{"formula": "CrAl", "sg": "Fd-3m", "case": "-1.5% biaxial strain in the (110) plane", "xc": "evGW0@r2SCAN", "calculated band gap [eV]": 1.1}
{"formula": "Nb3Co3Cu4", "sg": "P3m1", "xc": "optPBE-vdW", "remark": "doubtful: it includes the strain energy of another functional's geometry", "formation energy [eV per atom]": 0.3}
{"formula": "orthorhombic SrFeAl2 intermetallic", "sg": "Cmcm, no. 63", "xc": "HSE06", "remark": "not the ground state", "calculated band gap [eV]": 0.0}
{"formula": "cubic hafnium tantalum carbide Hf3TaC4", "sg": "Pm-3m, no. 221", "xc": "LDA", "Poisson's ratio (Hill average)": 0.206, "longitudinal speed of sound in a polycrystal [km/s]": 6.506, "transverse speed of sound in a polycrystal [km/s]": 3.960, "elastic Debye temperature [K]": 574.5}